Computed values

Task: estimate the r2SCAN result for NaY(CO3)2 [C2/c].
Answer: energy above the convex hull 8 meV atom⁻¹, cohesive energy per atom 6.02 eV atom⁻¹ and density ρ 3.15 g/cm^3

Q: What does r2SCAN give for Eu5B3O9F [Pnma]?
A: The effective mass of electrons is 0.68 m₀.